Calculated properties

Nb2Si2O8(SO4) (Cc) by DFT (r2SCAN) => field gradient Vzz (S) -1.79 ×10²¹ V/m², field gradient's asymmetry (S) 0.63, quadrupole coupling size (S) 3.01 MHz, highest NQR line (S) 1.60 MHz
La6Co2Ru (C2/m) by DFT (r2SCAN) => states at the Fermi level 0.73 per eV per atom
W2RbCs3S8 (P-3m1) by hybrid DFT (HSE06) => calculated band gap 3.05 eV
Pt6PdU (P4/mmm) by DFT (r2SCAN) => plasma frequency 3.62 eV, rms Fermi velocity 3.42 ×10⁵ m/s, resistivity times mean free path 14.3 ×10⁻¹⁶ Ω m², lowest plasma frequency 3.35 eV, highest plasma frequency 3.75 eV, resistivity times mean free path along best axis 13.8 ×10⁻¹⁶ Ω m²
Ag2Ca (P6/mmm) by DFT (r2SCAN) => mean Bader charge (Ca) 1.40 e, mean Bader charge (Ag) -0.70 e
PdAg2Cs2Br6 (C2/m) by r²SCAN+rVV10 => hole mass (along b) 0.91 m_e, hole mass (at 3° from the normal to the bc plane) 1.5 m_e, hole mass (at 3° from c) 4.5 m_e
Ca5PdO6 (C2/m) by DFT (r2SCAN) => gap slope with pressure 6.6 meV/GPa, calculated gap slope with log volume -0.82 eV, calculated least direct gap slope with log volume -0.82 eV, log moment slope with log volume 0.07, hydrostatic bulk modulus 124 GPa
PbTlLiCl4 (P21/m) by r²SCAN+rVV10 => electron density of states mass 1.0 m_e, effective density of conduction states at 300 K 2.6e+19 per cm³, distance to the next conduction band 0.30 eV, hole mass 2.0 m_e, hole density of states mass 5.5 m_e, effective density of valence states at 300 K 3.3e+20 per cm³
CrW2V (P4/mmm) by DFT (r2SCAN) => plasma frequency 6.34 eV, rms Fermi velocity 6.83 ×10⁵ m/s, resistivity times mean free path 9.22 ×10⁻¹⁶ Ω m², lowest plasma frequency 6.33 eV, highest plasma frequency 6.34 eV, resistivity times mean free path along best axis 9.19 ×10⁻¹⁶ Ω m²
In3Nb4Ta2C3 (C2/c) by DFT (r2SCAN) => electrons per atom (filled shells, Ta 5d) 3.9, band centre from the Fermi level (filled shells, Ta 5d) -3.39 eV, electrons per atom (filled shells, Nb 4d) 4.1, band centre from the Fermi level (filled shells, Nb 4d) -3.20 eV, electrons per atom (filled shells, In 5s) 1.1, band centre from the Fermi level (filled shells, In 5s) -6.16 eV
ErNaP2S6 (P-1) by DFT (r2SCAN) => volume 22.4 Å³/atom
Au2Cu2Ge (C2/m) by DFT (r2SCAN) => states at the Fermi level 0.26 per eV per atom